DFT results

| Compound | Case | Method | Remark | Result |
|---|---|---|---|---|
| amorphous InGaZnO<sub>4</sub> with 6.9 OH groups per square nanometer | reaction O-WF5* + H2O → O-WF4(OH)* + HF (co-reactant's ligand exchange; following O-H* + WF6 → O-WF5* + HF; the grafted W is bonded to one O and one OH of the surface), lateral cell area of 1.16 nm² | r2SCAN+rVV10 | one patch of a glass that a learned potential made | length of the newly formed W-O bond in the product 2.10 Å |
| silanol-terminated SiO<sub>2</sub>(101) in the α-cristobalite structure, α<sub>OH</sub> = 4.9 OH/nm² (single silanols only) | reaction O-H* + W(NtBu)2(NMe2)2 → O-W(NtBu)2(NMe2)* + HNMe2 (first ligand exchange), lateral cell area of 1.63 nm² | r2SCAN+rVV10 | - | length of the newly formed W-O bond in the product 1.92 Å |
| TiN(111) with a full monolayer of O at the next-layer N lattice sites and 1/3 ML H bonded to O | reaction O-H* + WF6 → O-WF5* + HF, slab cell with a surface area of 0.93 nm² | r2SCAN+rVV10 | - | W–O bond length of the newly formed bond in the product 2.03 Å |
| amorphous Al<sub>2</sub>O<sub>3</sub> surface bearing 7.2 OH groups per nm² | reaction O-H* + WCl5 → O-WCl4* + HCl, slab cell with a surface area of 1.11 nm² | r2SCAN+rVV10 | one patch of a glass that a learned potential made; the slab has a lower form | W–O bond length of the newly formed bond in the product 1.74 Å |